{"compound": "Ba2Pd4SbBi3", "space_group": "C222", "system": "Pb atom occupying a Bi lattice site (4-fold site), substituted fraction x = 1/9", "method": "PBEsol", "density of states within about 0.4 eV of the Fermi level [states/eV per atom]": 0.525}
{"compound": "Li2MnTeO6", "space_group": "C2", "method": "PBEsol", "net moment [μB per atom]": 0.3}
{"compound": "Sr2AuZn5", "space_group": "P2_1/m", "system": "Pd atom occupying an Au lattice site, substituted fraction x = 1/4", "method": "HSE06", "density of states within about 0.4 eV of the Fermi level [states/eV per atom]": 0.424}
{"compound": "Pt2Ga2Al", "space_group": "P-3m1", "method": "LDA", "density of states within about 0.4 eV of the Fermi level [states/eV per atom]": 0.207}
{"compound": "V5Pd", "space_group": "C2/m", "system": "(100)-oriented surface, 4.4 Å thick", "method": "SevenNet-l3i5 (machine-learned potential)", "surface energy [J/m²]": 2.9}
{"compound": "VNi2Ga", "space_group": "I4/mmm", "method": "PET-OMat-S (machine-learned potential)", "remark": "doubtful: it relaxed to a cell whose proportions differ from the given one's by over 8%", "lowest optical phonon at the zone centre (negative if imaginary) [cm⁻¹]": 130.2}
{"compound": "Mg4Sn3Ge3O16", "space_group": "P3m1", "method": "r2SCAN", "lattice constant a [Å]": 5.998, "lattice constant c [Å]": 9.360}
{"compound": "TiVO4", "space_group": "Pmma", "method": "SevenNet-0 (machine-learned potential)", "lowest optical phonon at the zone centre (negative if imaginary) [cm⁻¹]": -125.6}
{"compound": "NbMoW2", "space_group": "Imm2", "method": "BLYP", "density of states within about 0.4 eV of the Fermi level [states/eV per atom]": 0.472}
{"compound": "Pb2SnBr6", "space_group": "C2/m", "method": "HSE06", "calculated band gap [eV]": 2.8}
{"compound": "V4Mo4Cr", "space_group": "I4/mmm", "system": "(110)-oriented surface, 12.8 Å thick", "method": "PBEsol", "surface energy [J/m²]": 2.9}
{"compound": "Ca2Mg2Cu", "system": "(11-20) surface slab, ≈8-Å-thick layer with the outermost Ca substituted by Sr, indices in the ordered crystal's lattice basis", "method": "AM05", "work function [eV]": 1.9}
{"compound": "BaSrYTaO6", "space_group": "I-4", "method": "PBEsol", "remark": "doubtful", "mean electron mass [electron masses]": 0.82}
{"compound": "Cd5STe3Se", "space_group": "Cm", "method": "r2SCAN", "remark": "doubtful: the cell and its end members may not have kept one structure", "energy of mixing from Cd5SSe4 and Cd5STe4 in the I4/m structure [meV/atom]": 10.50}
{"compound": "Ta4WC2N3", "space_group": "Cm", "system": "neutral N-site vacancy (site 2 of 3), calculated in a cell of 30 atoms", "method": "r2SCAN", "mean outward shift of the defect site's first shell of neighbours [Å]": 0.022, "largest shift of a host atom [Å]": 0.048}
{"compound": "monoclinic In2Ge2O7", "system": "Pd atom occupying a Ge lattice site, substituted fraction x = 1/6", "experimental value": "undoped In2Ge2O7 (C2/m): band gap 4.43 eV", "method": "HSE06", "calculated widest gap near the Fermi level [eV]": 2.076, "calculated gap between filled and empty levels [eV]": 2.076}